Task: estimate the DFT-PBEsol result for triclinic MgGa [P-1].
Answer: D(E) averaged from about 0.4 eV below to about 0.4 eV above E_F 0.322 states/eV per atom